Computed values

Task: estimate the PBEsol result for B8 AlP.
Answer: density of states at the Fermi level 0.172 states/eV per atom, mean Fermi velocity 5.798 10⁵ m/s and energy relative to the wurtzite structure 166.5 meV/atom